At the LAK on r²SCAN geometries level, an O atom (neighbours Zn at 2.02 Å (which has 4 O), Zn at 2.04 Å (4 O), In at 2.13 Å (5 O), In at 2.57 Å (6 O), In at 2.62 Å (5 O); 1.77 Å from the defect) at an O vacancy (charge +2; the missing O was bonded to 3 In and 1 Zn; nearest metals In at 2.0 Å, In at 2.2 Å, In at 2.6 Å, Zn at 2.8 Å and Zn at 2.9 Å) in amorphous In-Zn oxide (In:Zn = 1:3) (remark: such values missed their lab check; a learned potential made the glass; includes a lasting rearrangement of the glass) shows a ¹⁷O NMR quadrupolar coupling parameter C_Q of -3.53 MHz and a ηQ of 0.60. At the ωB97M-V//ωB97X-D3(BJ) level, gaseous Ru(PF3)2 (name: bis(trifluorophosphine)ruthenium) shows a Ru 4d character of the excess-electron orbital in the relaxed anion of 55 %, a P 3p character of the excess-electron orbital in the relaxed anion of 18 %, a P 3s character of the excess-electron orbital in the relaxed anion of 12 %, a F 2p character of the excess-electron orbital in the relaxed anion of 7 %, a residual weight of the relaxed anion's extra-electron orbital after projecting out the occupied free-atom shells of 8 % and a r_rms of the extra electron's orbital in the relaxed anion of 1.9 Å. At the optB88-vdW//rev-vdW-DF2 level, H* on Ir(111) with 5.8 pre-adsorbed I* per nm² (A = 1.03 nm²) (remark: the same calculation in rev-vdW-DF2 missed its lab check on clean surfaces) shows a formation energy referenced to gas-phase H₂ of -0.45 eV and a ΔE_ads relative to the clean surface (positive = weaker adsorption) of 0.02 eV. According to rev-vdW-DF2, the reaction cyclo[CCCHCHCHCH]* → cyclo[CCCCHCHCH]* + H* on Al-terminated Al3Ti(110) (remark: not checked against measurements) has a ΔE of reaction with adsorbates at infinite separation of 0.57 eV. According to HSE06, a Mg vacancy defect neighboring an O vacancy defect (Vac_Mg–Vac_O) in rock-salt magnesium oxide (charge -1, spin 1/2, about C4v symmetry, nucleus: O with 6 Mg at 2.09 to 2.12 Å, 3.59 Å from the atom with the most spin, mean of 4 alike) has a principal component of A(¹⁷O) with the smallest absolute value of -0.97 MHz, an intermediate-magnitude principal value of the ¹⁷O hyperfine tensor of -1.00 MHz, a largest-magnitude principal value of the ¹⁷O hyperfine tensor of -1.34 MHz and an A_iso^core(¹⁷O) of -0.01 MHz. According to B3LYP-D4/C-PCM with no outer waters, [Pd(SO₄)(H₂O)₃](aq) (square planar, singlet, ligand bound by 1 sulfuryl O; ligand, in any protonation state: sulfate) has a bond length from Pd to the ligand's sulfuryl O of 1.993 Å, a shortest palladium–water bond length of 2.039 Å and a maximum Pd–O distance to coordinated water of 2.073 Å. According to DD-r²SCAN, B on Al's site next to O on N's site in wurtzite AlN (P63mc) (in its lowest form at each charge) (remark: not checked against measurements) has a minimum principal component of the elastic dipole tensor, charge state -1, Fermi level at the valence band maximum (positive for expansion) of -11.4 eV, a middle principal elastic dipole moment at charge -1, Fermi level at VBM (sign convention: positive expands the crystal) of -8.1 eV and a P1 in the -1 charge state for EF = Ev (elastic dipole principal values ordered P1 ≥ P2 ≥ P3, positive for dilatation of the crystal) of 8.5 eV. According to ωB97M-V/SMD//B3LYP-D4, the aqueous oxidation of the Si-H bond of Si(SiH3)(PH2)(OH)-H (a cluster model of silicon with phosphorus) by H2O2 (3 extra explicit H2O, [etchant] = 1 M, multistep oxidation pathway) (remark: this method missed its lab check) has a largest free energy barrier at 25 °C measured from the reactants or any preceding minimum of 120.7 kJ mol⁻¹, a decadic logarithm of the Eyring–Polanyi rate per bond in s⁻¹ at 25 °C with etchant at 1 mol dm⁻³ of -8.4 and a log k2 (Eyring, per bond, k2 in M⁻¹ s⁻¹, 25 °C, infinite dilution) of -8.4. According to a mean-field microkinetic model on rev-vdW-DF2 (worse than guessing on published processes), thermal ALD of IrSi on Si-terminated IrSi(011) (axes b < a < c) from Ir(acac)3, then Si2Cl6, then H2 (doses: 10 Pa for 2 s then 100 Pa for 10 s then 100 Pa for 10 s, with 5 s purges, acac: acetylacetonate) (remark: this model missed its lab check; growth from the precursor alone may be false; the model has no sink for the precursor's carbon, so any that stays limits growth; no growth of IrSi, with solid SiO2 favoured; that may be false, as this functional puts deposition too far uphill; not yet steady) has a net growth per cycle (GPC) of Ir at 200 °C of 0.059 atoms/nm² and a net growth per cycle (GPC) of Si at 200 °C of 0.011 atoms/nm². At the HSE06 on r²SCAN geometries level, an O atom (bonded to 1 In, 1 Ga and 1 Zn; 3.16 Å from the defect) at interstitial H (charge -1; as a hydroxyl; nearest metals In at 2.6 Å, In at 2.6 Å, In at 2.8 Å, Zn at 3.1 Å and In at 3.2 Å) in non-crystalline In–Ga–Zn oxide with [In]:[Ga]:[Zn] = 2:2:1 (remark: such values missed their lab check; a learned potential made the glass; metals trap two of the electrons, and in HSE06 such forms are almost never as stable as charge +1; includes a lasting rearrangement of the glass) shows a ¹⁷O NMR quadrupolar coupling parameter C_Q of 4.59 MHz. According to binary-encounter-Bethe (BEB) theory on Hartree-Fock orbitals with an ωB97M-V threshold, gaseous InCl3(py) (name: trichloro(pyridine)indium) (remark: not checked against measurements) has an electron-impact TICS at 12 eV of 0.229 Å², an electron-impact TICS at 15 eV of 2.99 Å², an electron-impact TICS at 20 eV of 8.04 Å², an electron-impact TICS at 30 eV of 15.3 Å², an electron-impact TICS at 50 eV of 21.8 Å² and an electron-impact TICS at 70 eV of 23.4 Å². At the HSE06 on r²SCAN+rVV10 geometries level, rock salt AlN with Zn on 8.33% of the cation sites and O on 8.33% of the anion sites (stress-free, one quasi-random Al44Zn4N44O4 cell) (remark: the same calculation in r2SCAN+rVV10 missed its lab check) shows a total energy difference with respect to the wurtzite phase of 323.5 meV per formula unit. According to r²SCAN+rVV10, initially bare Ag(111), after adsorbing 4.6 I per nm² (0.86 nm² cell) has an average Bader charge of added I at an fcc hollow site, bonded to 3 Ag of -0.30 e and an avg. I-Ag bond length (fcc hollow, added I bonded to 3 Ag) of 2.879 Å. At the harmonic transition-state theory on r²SCAN+rVV10//rev-vdW-DF2 level, the reaction Al(C2H5)2(EtCp)* → Al(C2H5)2* + (EtCp)* on Al/Ni-terminated NiAl(110) (remark: the same calculation in rev-vdW-DF2 missed its lab check on barriers; only an estimate, as no saddle converged) shows a log10 of the reverse rate coefficient in s⁻¹ per surface site at 300 °C, for unit coverages of the reacting species of 5.6 and a log10 of the reaction probability per incident gas molecule at 300 °C of 0.0. According to PBE0-D3(BJ)//ωB97X-D3(BJ), the gas-phase dissociative electron attachment e⁻ + Bi(NH2)3 → Bi(NH2)2 + NH2⁻ (remark: not checked against measurements) has a thermochemical threshold Eth(0 K) of 1.89 eV. At the r²SCAN+rVV10 with HSE06 band edges level, C incorporated on the Al sublattice (C_Al) in ordered In₀.₇₅Al₀.₂₅As (P-43m) (alloy with an ordered atomic arrangement) (remark: spin-orbit coupling matters here, and is left out; this method missed its lab check) shows a (+1/0) defect level above the top of the valence band of 0.97 eV and a (+1/0) defect level below the bottom of the conduction band of 0.07 eV. At the HSE06 on r²SCAN geometries level, an In atom (bonded to 5 O; to 6 O without the defect; 2.01 Å from the defect) at an O vacancy (charge 0; the missing O was bonded to 3 In; nearest metals In at 1.7 Å, In at 1.9 Å, In at 2.0 Å, Zn at 3.1 Å and Zn at 3.4 Å) in a-InGaZnO₄ at a low density of 4.75 g/cm³ (remark: such values missed their lab check, which had only other elements; a learned potential made the glass) shows a quadrupole coupling constant C_Q of ¹¹⁵In of -274 MHz. According to HSE06-D3(BJ)//r²SCAN+rVV10 with a CCSD(T) cluster correction, the etch step (*Si)2SiF2 + HF(g) + H2O(g) → (*Si)SiF3 + *SiH + H2O(g) (HF breaking the Si-Si back bond, with H2O as the proton's relay; once the site has reacted with 1 HF) on Si0.5Ge0.5(100)-(2×1), with one H on each dimer atom (at the Si that starts bonded to F at 1.60, F at 1.61, Si at 2.34 and Si at 2.35 Å, whose 2.35 Å bond breaks, 1.22 nm² cell) (remark: r2SCAN+rVV10 missed its lab check on barriers; one random arrangement of the alloy) has an energy barrier from the adsorbed reactants to the transition state of 1.54 eV, a transition-state energy minus the sum of the isolated reactant energies of 0.85 eV and a reverse barrier height measured from the adsorbed product state of 2.23 eV. According to RPBE//r²SCAN+rVV10, the reaction NH2(surface) + HF(g) → F(surface) + NH3(g) on (0001)-oriented GaN with NH₂ (θ = 0.75) and NH₃ (θ = 0.25) on separate top Ga atoms, after F-for-NH₂ substitution at an areal density of 1.0 × 10¹⁴ cm⁻² (cell area 1.05 nm²) (remark: not checked against measurements; the polar slab has an unscreened field) has an average reaction energy from zero to this coverage of -1.54 eV. According to scalar-relativistic CCSD(T), an isolated neutral C–F atom pair (pair energy minus the sum of the isolated-atom energies, lowest state found) (remark: not checked against measurements) has an interaction potential at an internuclear distance of 0.05 Å of 11172.5 eV, an interaction potential at an internuclear distance of 0.07 Å of 7154.6 eV, an interaction potential at an internuclear distance of 0.1 Å of 4289.1 eV, an interaction potential at an internuclear distance of 0.125 Å of 3019.1 eV, an interaction potential at an internuclear distance of 0.15 Å of 2215.3 eV and an interaction potential at an internuclear distance of 0.2 Å of 1302.7 eV. According to harmonic transition-state theory on r²SCAN+rVV10//rev-vdW-DF2, cleavage of CH₃C(O)CHC(CH₂)O* into CH₃C(CH)O* and CH₂CO* on MnP-type RhSi(011) terminated by Si (axis convention b < a < c) (remark: the same calculation in rev-vdW-DF2 missed its lab check on barriers) has a log10 k_fwd (s⁻¹) at 200 °C of -0.7, a log10 k_fwd (s⁻¹) at 300 °C of 1.7, a log10 k_fwd (s⁻¹) at 400 °C of 3.3 and a log10 of the reverse rate coefficient in s⁻¹ per surface site at 300 °C, for unit coverages of the reacting species of 4.1. According to B2GP-PLYP-D3(BJ)//ωB97X-D3(BJ), gaseous SO2 (name: sulfur dioxide) has a vertical ionisation energy (VIE) of 12.46 eV and an adiabatic electron affinity of 1.17 eV. At the HSE06 on r²SCAN geometries level, a Zn atom (bonded to 5 O; 3.11 Å from the defect) at an O vacancy (charge +2; the missing O was bonded to 2 In and 2 Zn; nearest metals Zn at 2.5 Å, Zn at 2.5 Å, In at 2.5 Å, In at 3.0 Å and Zn at 3.1 Å) in amorphous In-Ga-Zn oxide (In:Ga:Zn = 2:1:3) (remark: such values missed their lab check; a learned potential made the glass) shows a C_Q (e²qQ/h) of ⁶⁷Zn of 14.8 MHz. According to r2SCAN, Al2 La1 Zn2 (I4/mmm) (at the r2SCAN equilibrium geometry) has a ρ₀λ product along a (constant mean free path approximation) of 15.5 ×10⁻¹⁶ Ω m², a c-axis ρ₀λ figure of merit in the constant-mean-free-path approximation of 22.0 ×10⁻¹⁶ Ω m² and a ratio λ/⟨σ⟩ of mean free path to direction-averaged conductivity (constant λ) of 17.2 ×10⁻¹⁶ Ω m². At the RPBE on r²SCAN+rVV10 geometries level, Fe adatom on free-standing single-layer 1H-MoS₂ with a 21.8° tilt boundary of 5- and 7-fold rings containing S-S bonds (remark: not checked against measurements; a trap on the path costs more to leave; leaving the opening costs more) shows a through-sheet diffusion barrier from where the atom lands of 0.01 eV. According to ωB97M-V without VV10//ωB97X-D3(BJ), gaseous AlH(OMe) (name: hydrido(methoxo)aluminium) (remark: not checked against measurements) has an α_iso (static, electronic) of 8.46 Å3. At the HSE06 level, Zn on Si's site next to interstitial Cu in diamond cubic Si (Fd-3m) (charge +1, spin 1, about C3v symmetry, nucleus: Zn with 4 Si at 2.27 to 2.56 Å and 1 Cu at 2.34 Å, part of the defect, 2.55 Å from the atom with the most spin) (remark: the ground state is unsure; probably depends on the cell's size; rough, as it's sensitive to the k-mesh; the isotropic part lacks core polarization) shows a ⁶⁷Zn isotropic hyperfine interaction A_iso of -8.33 MHz and an axial component (A∥ − A_iso)/2 of the ⁶⁷Zn hyperfine tensor of -3.66 MHz. At the r2SCAN level, an O atom (bonded to 2 Ga at 1.82 to 1.85 Å) in amorphous In-Ga mixed oxide with a molar In-to-Ga ratio of 1:2 (quenched, defect-free, sample ID 2) (remark: such values missed their lab check; a learned potential made the glass) shows a ¹⁷O NMR quadrupolar coupling parameter C_Q of 5.14 MHz and a ηQ of 0.71. According to r²SCAN molecular dynamics, the recoil ejection of O from the surface of amorphous SiO2 with 4.1 Si-CH3 per nm² (kick along the outward normal to the O atom, which has 2 O-Si bonds to the surface and lies 1.86 Å below the highest atom, 1.45 nm² cell at 0 K, one trajectory after a recoil of 10.5 eV) (remark: a learned potential made the glass) has a magnetization integrated over the atomic spheres of the O at 4.95 fs of 0.00 μ_B, a magnetization integrated over the atomic spheres of the O at 11.02 fs of 0.00 μ_B, a magnetization integrated over the atomic spheres of the O at 19.48 fs of 0.17 μ_B, a magnetization integrated over the atomic spheres of the O at 31.48 fs of 1.33 μ_B, a magnetization integrated over the atomic spheres of the O at 47.98 fs of 1.48 μ_B and a magnetization integrated over the atomic spheres of the O at 65.98 fs of 1.53 μ_B. At the optB88-vdW//rev-vdW-DF2 level, the reaction SiH2N(CH3)2* → SiHN(CH3)2* + H* on Ni-terminated δ-Ni2Si(100) (axes b < a < c) (remark: not checked against measurements) shows a ΔE of reaction with adsorbates at infinite separation of 0.25 eV. According to LAK on r²SCAN geometries, an O atom (of a hydroxyl; neighbours In at 2.20 Å (which has 6 O), In at 2.20 Å (4 O), In at 2.25 Å (6 O); H at 0.999 Å; 1.0 Å from the defect) at an O vacancy holding two H (charge +2; as one H on metal and a hydroxyl; the missing O was bonded to 2 In, 1 Ga and 1 Zn; nearest metals In at 2.0 Å, In at 2.2 Å, Ga at 2.2 Å, Zn at 2.9 Å and Ga at 3.4 Å) in non-crystalline In–Ga–Zn oxide with [In]:[Ga]:[Zn] = 3:1:2 (remark: such values missed their lab check; a learned potential made the glass) has a ¹⁷O NMR quadrupolar coupling parameter C_Q of -4.77 MHz and a ηQ of 0.46. At the HSE06 level, Os incorporated on the Al sublattice (Os_Al) in α-aluminum oxide (R-3c) (M_tot = 2 μ_B at q = +3, M_tot = 3 μ_B at q = +2) (remark: such energies were too low in their lab check) shows a vertical luminescence energy for conduction-band electron capture, initial defect charge +3 of 6.88 eV and an E_abs for hole photoemission to the valence band from q = +3 (vertical) of 1.24 eV.